Simulation summary

- rhombohedral ordered Cd0.5Zn0.5Te [R3m], (11-20) facet, thickness t = 8.8 Å: PET-MAD-S 1.6 (machine-learned potential) surface energy 0.28 J/m²
- rock salt AsLa, (001) facet, thickness t = 6.1 Å: revPBE (remark: doubtful: it includes the strain energy of another functional's geometry) surface energy 0.46 J/m²
- trigonal Ag2Au [P-3m1], (0001) facet, thickness t = 7.2 Å: revPBE surface energy 0.85 J/m²
- L12 LaPb3, (111) facet, thickness t = 5.7 Å: WC (remark: doubtful: it includes the strain energy of another functional's geometry) surface energy 0.64 J/m²
- orthorhombic NiGe [Pnma], (100) surface, 8.0 Å film: MACE-MPA-0 (machine-learned potential) surface energy 1.57 J/m²
- gamma-TiCu [P4/nmm], (100) surface, 4.6 Å film: PBEsol surface energy 2.27 J/m²
- tetragonal Ge2NiPd2Ru [P-4m2], (001) facet, thickness t = 13.0 Å: LDA (remark: doubtful: it includes the strain energy of another functional's geometry) surface energy 1.57 J/m²
- wurtzite CdSe [P63mc], (10-10) surface, 11.4 Å film: WC (remark: doubtful: it includes the strain energy of another functional's geometry) surface energy 0.36 J/m²
- tetragonal CsMn2P2 [I4/mmm], (101) facet, thickness t = 11.1 Å: PBE surface energy 0.76 J/m²
- cubic CuS2 [Pa-3], (001) facet, thickness t = 8.6 Å: LDA surface energy 0.48 J/m²
- orthorhombic Al2GaPtRu2 [Cmmm], (100) facet, thickness t = 8.5 Å: PBE surface energy 1.93 J/m²
- monoclinic Hf3N4Nb [C2/m], (100) facet, thickness t = 10.4 Å: PET-OMAD-S (machine-learned potential) surface energy 2.45 J/m²
- chalcopyrite As2GeZn, (110) facet, thickness t = 8.1 Å: PET-OMat-S (machine-learned potential) surface energy 0.56 J/m²
- orthorhombic B2FeNi [Amm2], (010) facet, thickness t = 5.7 Å: PBEsol surface energy 3.29 J/m²
- orthorhombic ordered NbAs0.5P0.5 [Imm2], (010) facet, thickness t = 5.1 Å: revPBE (remark: doubtful: it includes the strain energy of another functional's geometry) surface energy 2.31 J/m²
- L12 Fe3Pd [Pm-3m], (111) facet, thickness t = 6.5 Å: PBE surface energy 1.84 J/m²
- w-InN, (10-10) facet, thickness t = 12.3 Å: CHGNet 0.3.0 (machine-learned potential) surface energy 0.65 J/m²
- vacancy-ordered double perovskite Cs2I6Sn, (111) facet, thickness t = 20.9 Å: PET-OMat-S (machine-learned potential) surface energy 0.02 J/m²
- wurtzite GaN [P63mc], (11-20) surface, 11.1 Å film: WC (remark: doubtful: it includes the strain energy of another functional's geometry) surface energy 1.93 J/m²
- α-cristobalite-like CO2, (001) facet, thickness t = 7.0 Å: r2SCAN (remark: doubtful: it includes the strain energy of another functional's geometry) surface energy -0.43 J/m²
- L11 CoPt, (11-20) facet, thickness t = 4.1 Å: PBE surface energy 2.03 J/m²
- ZnTe [P6422], (10-10) surface, 9.9 Å film: PBEsol surface energy 0.34 J/m²; vs measured: ZnTe (F-43m): surface energy = 0.56 J/m² ((110) face, fracture energy, fracture experiments)
- orthorhombic GeSc2Se2Te2 [Imm2], (100) facet, thickness t = 8.4 Å: revTPSS (remark: doubtful: it includes the strain energy of another functional's geometry) surface energy 0.27 J/m²
- A-type Y2O3 [P-3m1], (0001) surface, 17.3 Å film: LDA (remark: doubtful: it includes the strain energy of another functional's geometry) surface energy 1.13 J/m²; vs measured: Y2O3 (cubic, Ia-3): mean surface energy = 1.66 J/m² (surface enthalpy)